Simulation summary

DFT-LDA gives a neutral Ti vacancy (5-fold site) in Zr5Ti5Ge6 (Amm2) (32-atom cell, from the pure elements) (remark: doubtful: it includes the strain energy of another functional's geometry) a formation enthalpy of 3.13 eV.
r2SCAN meta-GGA gives K incorporated on the Sr sublattice (KSr) in Au4 Sn1 Sr1 (No. 216) (1 in 4) a length of lattice vector a of 8.021 Å, a ⟨d⟩ from the doped site to its 16 NNs of 3.358 Å and a volume change per atom of -0.078 %.